{"compound": "initially clean Mo(110) surface with Cl at a coverage of 7.2 × 10¹⁴ cm⁻²", "system": "recoil ejection of MoCl from the surface, whole MoCl group kicked away from the surface along its normal, ligands shared with neighbours included, 10 Mo-Mo, 1 Mo-Cl and 2 Cl-Mo surface bonds, Mo 1.90 Å below the topmost atom, 0.84 nm² slab cell at 0 K, single trajectory, 10.42 eV recoil", "method": "r2SCAN molecular dynamics", "magnetic moment within the MoCl's atomic spheres (at 14.59 fs) [μB]": 0.00, "magnetic moment within the MoCl's atomic spheres (at 30 fs) [μB]": 1.66, "magnetic moment within the MoCl's atomic spheres (at 44.56 fs) [μB]": 2.65, "magnetic moment within the MoCl's atomic spheres (at 67.12 fs) [μB]": 3.23, "magnetic moment within the MoCl's atomic spheres (at 88.94 fs) [μB]": 3.54, "magnetic moment within the MoCl's atomic spheres (at 115.12 fs) [μB]": 3.83}